{"compound": "amorphous SiO2 with 4.1 OH per nm²", "system": "etch step (*O)SiF3 + HF(g) + NH3(g) → *OH + NH3(g) + SiF4(g) (HF breaking the last Si-O back bond, with NH3 as the proton's relay; once the site has reacted with 2 HF), at a site where one Si atom starts bonded to F at 1.57, F at 1.57, F at 1.57, O at 1.59 Å, 1.45 nm² cell", "method": "HSE06-D3(BJ)//r2SCAN+rVV10", "remark": "not checked against measurements; one patch of a glass that a learned potential made; one site of one small amorphous model; the surface is metastable, as it has a lower form", "co-desorption energy of the two gaseous products [eV]": 0.90}